Computed values

With ωB97M-V/SMD//B3LYP-D4, we obtain for the wet-etch step in which aqueous H2O2 breaks the Ga-O bond of the Ga2O3 cluster model Ga(OH)2(H2O)-OGa(OH)2(H2O) while keeping its own O-O bond (3 further explicit waters, etchant at 1 mol/L, a path on which the metal first binds the new group) (remark: this method missed its lab check; includes the metal's uptake of water; the metal may hold too few waters; forms with a further bridge, which can be much lower, were left out) an E_el(INT1, bond intact, new non-water group on the metal) − E_el(separated reactants) of -84.4 kJ mol⁻¹.